We ran r2SCAN+rVV10 on the reaction Cl* + H* → HCl(g) (recombinative desorption) at facing atoms of two dimer rows (Ge-Cl and Ge-H) on otherwise clean Si(001)-2×1 (2.36 nm² cell) and found that its d(Cl–H) at the TS (bond formed) is 1.52 Å, its d(Ge–H) at the TS (bond cleaved) is 1.92 Å, its d(Ge–Cl) at the TS (bond cleaved) is 2.66 Å and its lower limit of the transition-state imaginary frequency is 418 cm^-1.